With B2GP-PLYP-D3(BJ)//ωB97X-D3(BJ), we obtain for gaseous SiH2Cl2 (name: dichlorosilane (DCS)) (remark: not checked against measurements) a vertical photodetachment energy of the anion of 2.50 eV.

With ωB97M-V//ωB97X-D3(BJ), we obtain for gaseous HfF4(SMe2) (name: (dimethyl sulfide)tetrafluorohafnium) (remark: not checked against measurements; spin-contaminated) an anion vertical detachment energy (anion consists of loosely bound fragments) of 4.61 eV.

Calculations on gaseous PtO(OH) (name: hydroxooxoplatinum) with CCSD(T)//ωB97X-D3(BJ) (remark: not checked against measurements) yield a vertical photodetachment energy of the anion of 2.95 eV.

Calculations on gaseous Co(acac) (name: (acetylacetonato)cobalt) with CCSD(T)//ωB97X-D3(BJ) (remark: not checked against measurements; spin-contaminated; not a one-electron transition, so may not be a spectrum's first strong band) yield a vertical photodetachment energy of the anion of 0.87 eV.